Simulation summary

* Rh2AsBi(100) surface (P2_1/c), 7.6 Å thick: WC work function 4.4 eV
* CaCu2Si (P63/mmc): AM05 (remark: doubtful) density of states within about 0.4 eV of the Fermi level 0.343 states/eV per atom
* ordered Mg0.5Zn0.5S0.25Te0.75 (Pm), S-site As, substituted fraction x = 1/4: hybrid DFT (HSE06) calculated widest gap near the Fermi level 2.377 eV, calculated gap between filled and empty levels 0.000 eV
* Co7PtSi3Ge (Pm), neutral Si monovacancy (site 2 of 3), supercell of 24 atoms: DFT (r2SCAN) mean outward shift of the defect site's first shell of neighbours -0.045 Å, largest shift of a host atom 0.339 Å
* HfAl, (110) film, about 12 Å thick: rev-vdW-DF2 density of states within about 0.2 eV of the Fermi level 0.924 states/eV per atom
* Au3Ag2CuIn2 (Cm), (010) surface, 4.5 Å film: hybrid DFT (HSE06) (remark: doubtful: it includes the strain energy of another functional's geometry) surface energy 0.7 J/m²
* Mg4AlSn (P4/mmm), (101) surface, 7.7 Å film: MS-B86bl density of states within about 0.2 eV of the Fermi level 0.225 states/eV per atom
* IrSb2(010) surface (P2_1/c), 6.6 Å thick: DFT-PBEsol electron affinity 4.5 eV
* Pt5Ba2Si (I4mm), Si-site Ga, substituted fraction x = 1/4: DFT-PBEsol density of states within about 0.4 eV of the Fermi level 0.391 states/eV per atom
* Ni2YMgSi2(10-10) surface (P-3m1), 10.5 Å thick: r2SCAN+rVV10 work function 4.8 eV
* ZnFe2Ba3O9 (P-3m1): DFT-PBEsol calculated band gap 0.0 eV
* scheelite-type VScO4, vanadium-site Pt, substituted fraction x = 1/4: r2SCAN+rVV10 net spin moment of the cell 1 μB, largest spin moment on one atom 0.351 μB
* SrScPt2Zn (I-4m2): DFT (r2SCAN) lattice constant a 4.212 Å, lattice constant c 11.94 Å, density 9.217 g/cm³, mean distance to the nearest neighbour 2.787 Å, shortest distance between two atoms 2.667 Å
* SnNiSc(100) surface (Pnma), 9.9 Å thick: HSE12 work function 4.4 eV
* Ru3Ti5(110) surface (P4/mmm), 8.6 Å thick: SOGGA work function 4.3 eV
* CrV3 (P4/mmm): optPBE-vdW calculated band gap 0.0 eV
* γ-WO3, W-site Ge (site 2 of 2), substituted fraction x = 1/8: hybrid DFT (HSE06) calculated widest gap near the Fermi level 2.457 eV, calculated gap between filled and empty levels 2.457 eV, net spin moment of the cell 2 μB, largest spin moment on one atom 0.799 μB; vs measured: undoped WO3 (P21/c): band gap = 2.62 eV
* Au6CuIn2 (P42/mnm): DFT-PBEsol volume 17 Å³ per atom
* AuBa2Si (R3m), neutral antisite Si on the Au sublattice, pure-element reservoirs, 28-atom supercell: r2SCAN+SOC (remark: doubtful: it includes the strain energy of another functional's geometry) formation energy 0.8 eV
* Ti6CN (P-31c), neutral interstitial N, pure-element reservoirs, 48-atom supercell: hybrid DFT (HSE06) (remark: doubtful: it includes the strain energy of another functional's geometry) formation energy -3.9 eV
* AgMnBr3 (C2/m): SOGGA (remark: doubtful: it includes the strain energy of another functional's geometry) formation energy -0.6 eV per atom
* Cu4In2SnSb (Pm): DFT (r2SCAN) volume 18 Å³ per atom
* AlIrRuZr(110) surface (F-43m), 4.4 Å thick: DFT (LDA) (remark: doubtful: it includes the strain energy of another functional's geometry) surface energy 2.4 J/m²
* Fe2HfBa3O9 (P-3m1), neutral O monovacancy (next to 2 Fe), pure-element reservoirs, 30-atom supercell: hybrid DFT (HSE06) (remark: doubtful: it includes the strain energy of another functional's geometry) formation energy -0.2 eV